Within DFT-r2SCAN, intermetallic Li₂AgSn₂ (#141) is found to have an E_f of -0.33 eV atom⁻¹.
intermetallic W₃₁Pd (#225) was studied in DFT-r2SCAN, where its E_f equals 0.05 eV atom⁻¹.
Within r2SCAN+U, Ti₁₆Fe₁₂PbCa₃O₄₈ (#146) is found to have a calculated VBM–CBM gap of 1.62 eV.
The (110) surface plane of MgHg₄Te₅ (magnesium mercury telluride) (#36) was studied in r2SCAN+rVV10, where its surface energy per unit area equals 0.23 J/m².
The (310) surface plane of Ni₃CdN (nickel cadmium nitride) (#221) (NM calculation) was studied in DFT (LDA), where its surface energy per unit area equals 1.93 J/m².
Within r2SCAN+U, V₄Nb₄CaBa₇O₂₄ (#8) is found to have a V/N of 13.1 A^3/atom.
Within DFT-r2SCAN, Lu31YO32(O2)16 (Cm) is found to have a V/N of 12.1 A^3/atom.
Within DFT-r2SCAN, CuTi₇C₁₆O₄₈ (#2) is found to have a V/N of 11.5 A^3/atom.
Within DD-r2SCANH with spin-orbit coupling, Ga₄AsP₃ (#215) is found to have a calculated VBM–CBM gap of 1.99 eV. In experiments on GaP0.75As0.25 (alloy, F-43m), the band gap is 2.12 eV (300 K, indirect, single-crystal epitaxial film, optical measurement).
Within DFT-r2SCAN, the (101) surface plane of Ti₃GeO₈ (#21) is found to have an IP of 7.43 eV.
The (101) surface plane of NaHf₃N₄ (sodium hafnium nitride) (#12) was studied in DFT-r2SCAN, where its work function φ equals 1.99 eV.
Within r2SCAN+rVV10, a neutral Te monovacancy (V_{Te}) in AlCuTeSe (#24) is found to have a net moment change per monovacancy (ΔM_vac) of 0.00 μ_B.
2H-TaS₂ was studied in r2SCAN+rVV10, where its degree of elongation of the equilibrium particle shape equals 1, its flatness of the equilibrium crystal habit equals 4.76, its Wulff area ratio A_{hkl}/A_total for the dominant form equals 68 %, its surface energy weighted by Wulff facet area fractions equals 0.43 J/m², its 5 nm particle formation energy equals -1.111 eV atom⁻¹ and its degree of sphericity of the equilibrium crystal habit equals 0.64.
Within HSE06, as a correction to r2SCAN+rVV10, the (0001) surface plane of CaGeBr₄ (#166) is found to have a HSE06 depth of the valence band maximum below the vacuum level of 7.09 eV and an EA (HSE06, most stable surface) of 4.13 eV.
Pb₂V₃O₉ (lead vanadium oxide) (#9) was studied in r2SCAN+U, where its net magnetization equals 0.00 μB/atom.
CsLaZnS₃ (cesium lanthanum zinc sulfide) (#63) was studied in DFT-HSE06, where its calculated VBM–CBM gap equals 3.68 eV.